| Compound | Symmetry | System | Functional | Remark | Classical (Franck-Condon) emission energy for radiative hole capture at charge -2 [eV] | Vertical valence-band-to-defect transition energy, initial charge -1 [eV] |
|---|---|---|---|---|---|---|
| monoclinic hafnium(IV) oxide | P2_1/c | hafnium vacancy, total magnetization (μB): 1 for q = -1, 0 for q = -2, metastable minimum for q = -2 | DD-r²SCAN | one charge is never the lowest (negative U); the host also self-traps holes; such values missed their lab check | 1.06 | 4.90 |